Calculated properties

Q: What does binary-encounter-Bethe (BEB) theory on Hartree-Fock orbitals with an ωB97M-V threshold give for gaseous Ti(OtBu)4 (name: tetrakis(tert-butoxo)titanium) (remark: not checked against measurements)?
A: The electron-impact ionisation rate coefficient for Maxwellian electrons at kT = 2 eV is 5.7e-16 m³/s, the electron-impact ionisation rate coefficient for Maxwellian electrons at kT = 3 eV is 5.9e-15 m³/s, the electron-impact ionisation rate coefficient for Maxwellian electrons at kT = 5 eV is 4.8e-14 m³/s and the electron-impact ionisation rate coefficient for Maxwellian electrons at kT = 10 eV is 2.9e-13 m³/s.

Task: estimate the binary-encounter-Bethe (BEB) theory on G0W0 levels//ωB97X-D3(BJ) result for gaseous Si(CH2tBu)F3 (name: trifluoro(neopentyl)silane) (remark: not checked against measurements).
Answer: electron-impact ionisation rate coefficient for Maxwellian electrons at kT = 2 eV 1.6e-16 m³/s, electron-impact ionisation rate coefficient for Maxwellian electrons at kT = 3 eV 1.9e-15 m³/s, electron-impact ionisation rate coefficient for Maxwellian electrons at kT = 5 eV 1.7e-14 m³/s and electron-impact ionisation rate coefficient for Maxwellian electrons at kT = 10 eV 1.1e-13 m³/s

Q: What does binary-encounter-Bethe (BEB) theory on G0W0 levels//ωB97X-D3(BJ) give for gaseous Cu(acac)(thf) (name: (acetylacetonato)(tetrahydrofuran)copper) (remark: not checked against measurements)?
A: The electron-impact ionisation rate coefficient for Maxwellian electrons at kT = 2 eV is 1.2e-15 m³/s, the electron-impact ionisation rate coefficient for Maxwellian electrons at kT = 3 eV is 7.7e-15 m³/s, the electron-impact ionisation rate coefficient for Maxwellian electrons at kT = 5 eV is 4.4e-14 m³/s and the electron-impact ionisation rate coefficient for Maxwellian electrons at kT = 10 eV is 2.2e-13 m³/s.

Task: estimate the binary-encounter-Bethe (BEB) theory on G0W0 levels//ωB97X-D3(BJ) result for gaseous Ru(allyl)(cod) (name: (allyl)(1,5-cyclooctadiene)ruthenium) (remark: not checked against measurements).
Answer: electron-impact ionisation rate coefficient for Maxwellian electrons at kT = 2 eV 2.4e-15 m³/s, electron-impact ionisation rate coefficient for Maxwellian electrons at kT = 3 eV 1.4e-14 m³/s, electron-impact ionisation rate coefficient for Maxwellian electrons at kT = 5 eV 7e-14 m³/s and electron-impact ionisation rate coefficient for Maxwellian electrons at kT = 10 eV 3.1e-13 m³/s

Q: What does binary-encounter-Bethe (BEB) theory on G0W0 levels//ωB97X-D3(BJ) give for gaseous Pd(CO)4 (name: tetracarbonylpalladium) (remark: not checked against measurements)?
A: The electron-impact ionisation rate coefficient for Maxwellian electrons at kT = 2 eV is 5.3e-16 m³/s, the electron-impact ionisation rate coefficient for Maxwellian electrons at kT = 3 eV is 3.6e-15 m³/s, the electron-impact ionisation rate coefficient for Maxwellian electrons at kT = 5 eV is 2.2e-14 m³/s and the electron-impact ionisation rate coefficient for Maxwellian electrons at kT = 10 eV is 1.1e-13 m³/s.

Q: What does binary-encounter-Bethe (BEB) theory on G0W0 levels//ωB97X-D3(BJ) give for gaseous Mo(NtBu)Me (name: (tert-butylimido)(methyl)molybdenum) (remark: not checked against measurements)?
A: The electron-impact ionisation rate coefficient for Maxwellian electrons at kT = 2 eV is 1.2e-15 m³/s, the electron-impact ionisation rate coefficient for Maxwellian electrons at kT = 3 eV is 7.4e-15 m³/s, the electron-impact ionisation rate coefficient for Maxwellian electrons at kT = 5 eV is 4e-14 m³/s and the electron-impact ionisation rate coefficient for Maxwellian electrons at kT = 10 eV is 1.8e-13 m³/s.

Task: estimate the binary-encounter-Bethe (BEB) theory on G0W0 levels//ωB97X-D3(BJ) result for gaseous SnH2(AsH3) (name: (arsine)dihydridotin) (remark: not checked against measurements).
Answer: electron-impact ionisation rate coefficient for Maxwellian electrons at kT = 2 eV 1e-15 m³/s, electron-impact ionisation rate coefficient for Maxwellian electrons at kT = 3 eV 5.9e-15 m³/s, electron-impact ionisation rate coefficient for Maxwellian electrons at kT = 5 eV 2.8e-14 m³/s and electron-impact ionisation rate coefficient for Maxwellian electrons at kT = 10 eV 1.1e-13 m³/s

Q: What does binary-encounter-Bethe (BEB) theory on G0W0 levels//ωB97X-D3(BJ) give for gaseous nOctSH (name: 1-octanethiol) (remark: not checked against measurements)?
A: The electron-impact ionisation rate coefficient for Maxwellian electrons at kT = 2 eV is 6e-16 m³/s, the electron-impact ionisation rate coefficient for Maxwellian electrons at kT = 3 eV is 5.2e-15 m³/s, the electron-impact ionisation rate coefficient for Maxwellian electrons at kT = 5 eV is 3.6e-14 m³/s and the electron-impact ionisation rate coefficient for Maxwellian electrons at kT = 10 eV is 1.9e-13 m³/s.